Simulation summary

Task: estimate the r²SCAN result for LaAu$_{2}$In$_{3}$ intermetallic (C2/m).
Answer: density of states at the Fermi level 0.31 per eV per atom

Task: estimate the r²SCAN result for MgCoNiGa intermetallic (F-43m).
Answer: density of states at the Fermi level 0.29 per eV per atom

Q: What does r²SCAN give for ErNi10Si2 (P4/nmm)?
A: The density of states at the Fermi level is 0.76 per eV per atom.

Q: What does r²SCAN give for Zr$_{3}$NbV$_{8}$ intermetallic (R3m)?
A: The density of states at the Fermi level is 1.53 per eV per atom.

Task: estimate the r²SCAN result for CaLaMgGa intermetallic (F-43m).
Answer: density of states at the Fermi level 0.41 per eV per atom

Task: estimate the r²SCAN result for TaNiRhZn intermetallic (F-43m).
Answer: density of states at the Fermi level 0.21 per eV per atom

Q: What does r²SCAN give for Au$_{7}$Zn$_{2}$Ga$_{2}$ intermetallic (C2/m)?
A: The density of states at the Fermi level is 0.28 per eV per atom.

Q: What does r²SCAN give for Ni3RuPt12 (P4/mmm)?
A: The density of states at the Fermi level is 1.19 per eV per atom.